HSE06 (our DFT code, unrelaxed) run on boron dopant replacing silicon at site 2 of atomic plane 2 (coordinated by 4 Si) at the interface between silicon and amorphous Ti₀.₅₀Si₀.₅₀, sample 10 finished: segregation energy from the bulk = -0.57 eV, shift of the electron barrier = 0.537 eV
HSE06 + SOC run on P for Si in the film (site 1, with 4 Ti and 1 Si as neighbours) at a contact of amorphous Ti0.50Si0.50 on Si, sample 1 finished: segregation energy from the bulk = -1.26 eV, shift of the electron barrier = 0.049 eV
HSE06 + SOC run on Ga for Si in plane 3 (site 1, with 2 Ge and 2 Si as neighbours) at a contact of amorphous Ti0.50(Si,Ge)0.50 on Si0.5Ge0.5, sample 2 finished: segregation energy from the bulk = -0.69 eV, shift of the electron barrier = 0.316 eV
r²SCAN (our DFT code, on VASP's structure, k points: 4) run on arsenic incorporated in the film on the silicon site surrounded by 4 titanium and 1 silicon atoms (site 1) in sample 1 of silicon contacted with amorphous Ti₀.₅₀Si₀.₅₀ finished: segregation energy from the bulk = -1.09 eV, shift of the electron barrier = 0.004 eV
r²SCAN (VASP, relaxed) run on arsenic dopant replacing silicon at site 1 of atomic plane 4 (coordinated by 4 Si) at the interface between silicon and amorphous Pt₀.₅₀Si₀.₅₀, sample 3 finished: segregation energy from the bulk = -0.69 eV, shift of the electron barrier = -0.911 eV, volume added by the dopant = 2.75 Å³
r²SCAN (our DFT code, on VASP's structure, k points: 4) run on Al dopant occupying Si site 1 in layer 3 of an amorphous Ti₀.₅₀(Si,Ge)0.50 contact to Si₀.₅Ge₀.₅ (2 Ge and 2 Si nearest neighbors, sample 3) finished: segregation energy from the bulk = -0.47 eV, shift of the electron barrier = 0.255 eV
r²SCAN (our DFT code, on VASP's structure, spin orbit: False) run on Sb_Si at the a-Ti₀.₅₀Si₀.₅₀/Si contact (plane 5, site 8, 4 Si neighbours, wide sample 1) finished: segregation energy from the bulk = -0.31 eV, shift of the electron barrier = -0.320 eV
r²SCAN (VASP, relaxed, k points: 4) run on substitutional P on Si site 1 (1 Co and 3 Si neighbors) in layer 1 of the a-Co₀.₅₀Si₀.₅₀/Si interface (sample 2) finished: segregation energy from the bulk = -0.91 eV, shift of the electron barrier = -0.190 eV, volume added by the dopant = -0.480 Å³
r²SCAN (VASP, relaxed, k points: 4) run on interstitial P in the amorphous film of an a-Zr₀.₅₀Si₀.₅₀/Si contact (site 2, 3 Zr and 3 Si neighbors, sample 2) finished: segregation energy from the bulk = -1.42 eV, shift of the electron barrier = 0.221 eV, volume added by the dopant = -3.73 Å³
r²SCAN (our DFT code, on VASP's structure) run on in-film Se-on-Si substitution with 7 Ti and 2 Si neighbours at the a-Ti₀.₅₀Si₀.₅₀-on-Si contact (site 6, wide sample 3) finished: segregation energy from the bulk = -1.21 eV, shift of the electron barrier = 0.038 eV
HSE06 + SOC run on Si₀.₅Ge₀.₅ contacted by an amorphous Ti₀.₅₀(Si,Ge)0.50 film containing phosphorus on germanium site 3 (adjacent to 5 Ti, 1 Ge and 1 Si, sample 13) finished: segregation energy from the bulk = -1.45 eV, shift of the electron barrier = -0.053 eV
r²SCAN (VASP, relaxed) run on B for Si in plane 3 (site 1, with 4 Si as neighbours) at a contact of amorphous Co0.50Si0.50 on Si, sample 3 finished: segregation energy from the bulk = -0.21 eV, shift of the electron barrier = 0.510 eV, volume added by the dopant = -10.5 Å³
HSE06 + SOC run on C dopant occupying Si site 1 in layer 2 of an amorphous Ti₀.₅₀(Si,Ge)0.50 contact to Si₀.₅Ge₀.₅ (2 Ge and 2 Si nearest neighbors, sample 17) finished: segregation energy from the bulk = -0.36 eV, shift of the electron barrier = 0.026 eV
r²SCAN (VASP, unrelaxed) run on substitutional As on Si site 2 (2 Mo and 3 Si neighbors) in layer 1 of the a-Mo₀.₃₃Si₀.₆₇/Si interface (sample 1) finished: segregation energy from the bulk = -0.28 eV, shift of the electron barrier = -0.065 eV
HSE06 + SOC run on As for Ge in plane 1 (site 3, with 1 Ti, 2 Ge and 1 Si as neighbours) at a contact of amorphous Ti0.33(Si,Ge)0.67 on Si0.5Ge0.5, sample 2 finished: segregation energy from the bulk = -1.16 eV, shift of the electron barrier = -0.344 eV
r²SCAN (our DFT code, on VASP's structure) run on substitutional Ga on Si site 3 (1 Ti and 3 Si neighbors) in layer 1 of the a-Ti₀.₃₃Si₀.₆₇/Si interface (sample 4) finished: segregation energy from the bulk = -0.94 eV, shift of the electron barrier = 0.150 eV